{"compound": "InGaZnO4 (amorphous, low density, 5.53 g/cm³)", "system": "O atom (bonded to 3 In and 1 Ga; 2.96 Å from the defect) at interstitial H (charge +1; as a hydroxyl; nearest metals Ga at 2.3 Å, Ga at 2.3 Å, Zn at 2.5 Å, In at 2.9 Å and In at 3.0 Å)", "method": "HSE06 on r²SCAN geometries", "remark": "such values missed their lab check; a learned potential made the glass; includes a lasting rearrangement of the glass", "quadrupole coupling C_Q of ¹⁷O [MHz]": -3.43}
{"compound": "amorphous indium gallium oxide with an atomic In:Ga ratio of 1:5", "system": "O atom (bonded to 2 In and 1 Ga; 2.65 Å from the defect) at an O vacancy (charge +2; the missing O was bonded to 3 Ga; nearest metals Ga at 2.0 Å, Ga at 2.2 Å, Ga at 2.3 Å, Ga at 3.2 Å and Ga at 3.9 Å)", "method": "HSE06 on r²SCAN geometries", "remark": "such values missed their lab check; a learned potential made the glass", "quadrupole coupling C_Q of ¹⁷O [MHz]": 5.77}
{"compound": "In-Ga-Zn oxide (amorphous, 1:3:6 metal atomic ratio)", "system": "O atom (bonded to 1 In, 1 Ga and 1 Zn; 3.15 Å from the defect) at interstitial H (charge -1; as H on metal; nearest metals Zn at 1.7 Å, In at 1.8 Å, In at 2.7 Å, Zn at 3.3 Å and In at 3.4 Å)", "method": "HSE06 on r²SCAN geometries", "remark": "such values missed their lab check; a learned potential made the glass; usually not the lowest form at this charge", "quadrupole coupling C_Q of ¹⁷O [MHz]": 6.16}
{"compound": "In-Ga-Zn oxide (amorphous, 3:1:2 metal atomic ratio)", "system": "O atom (bonded to 3 In and 1 Zn at 1.99 to 2.39 Å), quenched sample no. 6, free of defects", "method": "LAK on r²SCAN geometries", "remark": "such values missed their lab check; a learned potential made the glass", "quadrupole coupling C_Q of ¹⁷O [MHz]": -1.52}
{"compound": "amorphous In-Ga-Zn oxide (In:Ga:Zn = 2:1:1)", "system": "O atom (bonded to 3 In; 3.24 Å from the defect) at an O vacancy (charge +2; the missing O was bonded to 2 In and 1 Ga; nearest metals In at 2.3 Å, Ga at 2.4 Å, In at 2.4 Å, In at 2.7 Å and Ga at 3.5 Å)", "method": "HSE06 on r²SCAN geometries", "remark": "such values missed their lab check; a learned potential made the glass; includes a lasting rearrangement of the glass", "quadrupole coupling C_Q of ¹⁷O [MHz]": 3.81}